Calculated properties

Sr2Ni3CuSi2 (No. 156) was studied in r2SCAN meta-GGA, where its average partial charge on strontium by Bader partitioning equals 1.35 e, its average partial charge on nickel by Bader partitioning equals -0.60 e, its average partial charge on copper by Bader partitioning equals -0.41 e and its average partial charge on silicon by Bader partitioning equals -0.24 e.
Within r²SCAN+rVV10, SnS2 (No. 122) is found to have an average partial charge on tin by Bader partitioning of 1.58 e and an average partial charge on sulfur by Bader partitioning of -0.79 e.
YCu6Ga4 (P-6m2) was studied in r2SCAN meta-GGA, where its average partial charge on yttrium by Bader partitioning equals 1.69 e, its average partial charge on copper by Bader partitioning equals -0.24 e and its average partial charge on gallium by Bader partitioning equals -0.07 e.
C5H11N (No. 14) was studied in r²SCAN+rVV10, where its average partial charge on carbon by Bader partitioning equals 0.16 e, its average partial charge on hydrogen by Bader partitioning equals 0.03 e and its average partial charge on nitrogen by Bader partitioning equals -1.13 e.